{"compound": "YAuSn", "space_group": "P63mc", "system": "electrons", "method": "r2SCAN + SOC", "remark": "The undoped crystal's own electrons and holes change the coefficient by 10 μV/K or more up to 10²¹ per cm³ at 300 K, up to 10²¹ at 600 K and up to 10²¹ at 900 K, and the second set's often at heavier doping and lower temperature too. Those values hang on the overlap, and on giving electrons and holes the same relaxation time. r2SCAN can close a real gap. HSE06 gives these bands no gap", "thermopower S with 1e+18 carriers/cm³ at 300 K [μV K⁻¹]": -17, "thermopower S with 1e+19 carriers/cm³ at 300 K [μV K⁻¹]": -18, "thermopower S with 1e+20 carriers/cm³ at 300 K [μV K⁻¹]": -21, "thermopower S with 1e+21 carriers/cm³ at 300 K [μV K⁻¹]": -33}
{"compound": "tetragonal Be₂GeSiAs₄", "space_group": "I4̄", "system": "negative charge carriers (e⁻)", "method": "r2SCAN + SOC", "remark": "The undoped crystal's own electrons and holes change the coefficient by 10 μV/K or more up to 10¹⁸ per cm³ at 900 K, and the second set's often at heavier doping and lower temperature too. Those values hang on the gap, and on giving electrons and holes the same relaxation time. r2SCAN usually makes a gap too narrow. HSE06 gives these bands a gap of 1.15 eV", "thermopower S with 1e+18 carriers/cm³ at 300 K [μV K⁻¹]": -348, "thermopower S with 1e+19 carriers/cm³ at 300 K [μV K⁻¹]": -165, "thermopower S with 1e+20 carriers/cm³ at 300 K [μV K⁻¹]": -50}